Calculated properties

the aqueous cleavage of the In-As bond of In(OH)2(H2O)-AsH2 (a cluster model of InAs) by water (helped by NH3), 3 further explicit waters, etchant at 1 mol/L, a path on which the metal first binds the new group by LC-ωPBE-D3(BJ)/SMD//B3LYP-D4 (remark: this method missed its lab check; includes the metal's uptake of water; the metal may hold too few waters) → Gibbs energy of the third intermediate relative to the separated reactants (with the bond whole and no new group other than water on the metal, 25 °C) 32.9 kJ/mol, G_rel of the product complex (25 °C, reference: infinitely separated reactants) 27.2 kJ mol⁻¹
ZnInGaO4 (R3m, no. 160), Si substitutional on Ga (Si(Ga)), ordered model, charge +1, no free-carrier scattering, 1e20 defects/cm³ by HSE06 (partly with r2SCAN force constants) + T-matrix and Boltzmann transport (remark: the same calculation in r2SCAN missed its lab check on dopants that give free carriers; the real, disordered material conducts heat much less well) → avg. phonon-defect scattering rate (ΔM only, f = 0.5 THz) 0.0019 ns⁻¹, avg. phonon-defect scattering rate (ΔM only, f = 1 THz) 0.028 ns⁻¹, avg. phonon-defect scattering rate (ΔM only, f = 1.5 THz) 0.14 ns⁻¹, avg. phonon-defect scattering rate (ΔM only, f = 2 THz) 0.40 ns⁻¹, avg. phonon-defect scattering rate (ΔM only, f = 3 THz) 0.61 ns⁻¹, avg. phonon-defect scattering rate (ΔM only, f = 4 THz) 2.7 ns⁻¹
Si, W interstitial (W(i)), in the lowest form on its migration path by r2SCAN (remark: this method missed its lab check) → relaxation volume in charge state +1 with the Fermi level at the valence band maximum 4.6 Å3, defect relaxation volume in charge state +1 at EF = E_CBM 1.8 Å3
short-circuited capacitor of tetragonal P4mm KNbO3(001) with VN(001) electrodes, 17 cation planes thick, ending in KO, rock-salt VN strained to fit the film, abrupt single-domain model, polarity named as it started by LDA on r2SCAN+rVV10 geometries (remark: the same calculation in HSE06 missed its lab check; the film lost most of its polarization as it relaxed; carriers spilled into the film in r2SCAN+rVV10, so barriers and fields reflect a pinned band edge, not the interface; rough, as the potential in the film isn't linear) → electron barrier height for polarization directed away from the interface -0.55 eV, EC − EF at the interface that the polarisation points towards -0.58 eV, p-type Schottky barrier with polarisation pointing away from the interface 2.03 eV, hole barrier Φh at the interface with positive bound polarization charge 2.05 eV
hydroxylated (-111) face of monoclinic-phase ZrO2 bearing 4.5 bridging OH groups per square nanometer, surface Zr atom (bonded to 6 O, and to Cl of the adsorbate; 1.2 Å below the adsorbate-free surface's top heavy atom) beside reacted SiH2Cl2 (split into SiH2 (on O) and 2 × Cl (on Zr)), coverage 0.75 per nm² by HSE06 ΔSCF on r2SCAN+rVV10 geometries (remark: its lab check passed, but had no case like this; its calibration, in a metal, may not carry over; other products may be lower; less sure for a transition metal in a compound) → EB(Zr 3d5/2) (adsorbate-free surface E_vac = 0, calibrated to one experimental line) 186.32 eV
β-Si3N4, Si monovacancy neighboring a Ge substitutional on Si (V(Si)–Ge(Si)), charge -1, spin 1/2, about C1 symmetry, nucleus: N with 2 Si at 1.69 Å, with the most spin by r2SCAN on HSE06 geometries → ¹⁴N NQCC 5.06 MHz, net spin within the atom's Voronoi cell 0.744 electrons
alpha-quartz SiO2 (P3221), interstitial Au, in the lowest form on its migration path by HSE06 (remark: a rival form or path lies close; not checked against measurements) → lowest diagonal component of the elastic dipole tensor in its principal axes, for charge state -1 and a Fermi level at the valence band edge (positive if it swells the crystal) 7.2 eV, middle of the three eigenvalues of the elastic dipole P, charge state q = -1, Fermi level pinned at the VBM, P > 0 for expansion 9.0 eV, largest principal value of the elastic dipole tensor in charge state -1 with the Fermi level at the VBM (positive for lattice expansion) 11.1 eV
substitutional fluorine impurity (F_O) in amorphous In-Ga-Zn-O of composition In:Ga:Zn = 1:3:6, at an O site originally bonded to Ga at 1.82 Å, Ga at 1.83 Å, Zn at 1.98 Å, Fermi level at the conduction band minimum, against ½F2 and ½O2 by HSE06 (remark: a learned potential made the glass; not checked against measurements; one site in one model; the ion has left its site, so it's more like an interstitial near a neutral vacancy) → formation energy in charge state -1 0.40 eV
hydroxylated w-ZnO(0001) with a bridging OH coverage of 5.6 nm⁻², surface O atom (bonded to H and Zn, and to Al of the adsorbate; donating an H bond to O; 0.6 Å above the adsorbate-free surface's top heavy atom; one of 2 alike) beside reacted AlMe2Cl (split into C2H6Al (on O) and Cl (on Zn)), coverage 0.92 per nm² by r2SCAN ΔSCF on r2SCAN+rVV10 geometries (remark: its lab check passed, but had no case like this; the slab has an unscreened polarization field; other products may be lower) → relaxation contribution to the O 1s chemical shift with respect to the substrate peak 1.39 eV
an isolated pair of neutral P and Co atoms, lowest electronic state found, head-on collision, by centre-of-mass energy by scalar-relativistic CCSD(T) (remark: not checked against measurements) → closest-approach distance at 1000 eV 0.4629 angstrom, closest-approach distance at 3000 eV 0.308 angstrom
surface reaction HCOOH(ads) + O(ads) → HCOO(ads) + OH(ads) on Mo(111) by RPBE//rev-vdW-DF2 (remark: the top lies below the separated reactants or products) → barrier height from the separately adsorbed reactants -0.12 eV
gas-phase reaction InH2Cl → InH + HCl by CCSD(T)//PBE0-D3(BJ) (remark: not checked against measurements) → one-step activation enthalpy at 298 K 180.7 kJ mol⁻¹
RuTi (Pm-3m), neutral Ti vacancy, removed Ti referred to the pure element by RPBE on rescaled r2SCAN geometries (remark: not checked against measurements) → E_form 3.35 eV
the reaction star-C4* → CCC* + C* on Ir(111), star-C4: three bare carbon atoms around a fourth by optB88-vdW//rev-vdW-DF2 (remark: the same calculation in rev-vdW-DF2 missed its lab check) → intrinsic activation energy of the surface step, from the adsorbed reactant 0.72 eV
amorphous InGaZnO_x (In/Ga/Zn molar ratio 1/1/2), In atom (bonded to 5 O; 3.29 Å from the defect) at interstitial H (charge -1; as a hydroxyl; nearest metals Zn at 2.3 Å, Zn at 2.3 Å, Ga at 2.5 Å, Ga at 2.8 Å and In at 3.0 Å) by LAK on r2SCAN geometries (remark: such values missed their lab check, which had only other elements; a learned potential made the glass; metals trap two of the electrons, and in HSE06 such forms are almost never as stable as charge +1) → indium-115 quadrupolar coupling C_Q -158 MHz
a Ga dangling bond (backed by three N) near the interface of Si3N4 on the polar faces of Al0.25Ga0.75N, 0.6 Å into the Al0.25Ga0.75N from interface 1, the metal face, (0001), of Al0.25Ga0.75N against Si3N4, total charge 0, reaction: among the atoms of Ga• + HF, a step that breaks Al-H and N-H and forms H-H by r2SCAN (remark: one path at one site in one model; a carrier stays in the bands, so the reacting atoms have another charge; not checked against measurements) → asymptotic reaction energy (separated reactants to separated products) -0.34 eV
H interstitial near the amorphous Al2O3/amorphous InGaZn4O7 interface, 2.2 Å into the amorphous InGaZn4O7 from interface 1, bonded to 1 O at charge +1, bonded to 2 Ga at charge -1 by HSE06 (remark: one site in one model; one charge is only metastable; this method missed its lab check; includes rebonding) → mass-weighted distortion ΔQ (+1/-1) 12.8 amu^½ Å
GaN, Pt interstitial (Pt(i)), net spin 1 μB at charge +1 and 0 μB at charge 0 by HISS + one-dimensional multiphonon theory with HSE06 coupling (remark: from an extrapolated curve; such values missed their lab check badly, and real capture can be far faster) → direct nonradiative multiphonon hole capture cross section at T = 300 K, initial charge state 0 1.1e-19 cm²
α-As2Te3 (C2/m, no. 12), Zn interstitial (Zn(i)) by HSE06 → nearest-neighbor Zn-As distance (charge state +2) 2.46 angstrom, nearest-neighbor Zn-As distance (charge state 0) 2.45 angstrom
pristine ruthenium (0001) substrate, reacted O3 (split into 3 × O (on Ru)), coverage 0.99 per nm² by r2SCAN on r2SCAN+rVV10 geometries (remark: other products may be lower) → surface work function in the presence of the adsorbate 5.30 eV
silyl-transfer reaction RuOF4 + Si2H6 → RuO(SiH3)F3 + SiH3F in the gas phase by CCSD(T)//ωB97X-D3(BJ) (remark: not checked against measurements; a species has a lower, rearranged form) → heat of reaction ΔH at 298 K -244.1 kJ mol⁻¹
the gas-phase dissociative electron attachment e⁻ + FSO3H → OSFO2 + H⁻, parent molecule: fluorosulfonic acid by ωB97M-V//ωB97X-D3(BJ) (remark: not checked against measurements) → thermodynamic threshold energy at 0 K 3.93 eV
wurtzite AlN with Be on 4.17% of the cation sites and Si on 4.17% of the cation sites, stress-free, one quasi-random Al44Be2Si2N48 cell by HSE06 (remark: not checked against measurements) → unit-cell parameter a 3.088 angstrom, lattice constant c 4.943 angstrom
amorphous Ga-Zn-O with Ga:Zn = 1:1, O atom (bonded to 2 Ga and 1 Zn at 1.86 to 1.96 Å) (the lower in coupling of 2 such), defect-free, quenched sample 1 by r2SCAN (remark: such values missed their lab check; a learned potential made the glass) → nuclear quadrupole coupling constant C_Q of ¹⁷O 6.06 MHz, electric-field-gradient (EFG) asymmetry η 0.68